DFT results

Task: estimate the vdW-DF3-opt1 result for PdPtW (Cmcm) ((100) biaxial strain, ε∥ = +3.6%, ε⊥ = 0).
Answer: near-Fermi-level density of states (DOS, window half-width ≈ 0.2 eV) 0.686 states/eV per atom

Task: estimate the HSE06 result for double perovskite AlO6Sr2Ta.
Answer: theoretical E_gap 5.15 eV

Q: What does PBEsol give for Cd2SiTe4 (I-42m) (remark: doubtful)?
A: The hole effective mass mh* harmonically averaged over directions is 0.511 m_0.

Q: What does SOGGA give for GeRh2SiZn4 (P-6m2)?
A: The formation energy from the elements is -0.39 eV/atom.